formula; space group; functional; remark; ω_max(Γ) [cm⁻¹]
ReRh; P4/mmm; PET-OMAD-S (machine-learned potential); without LO-TO splitting; 139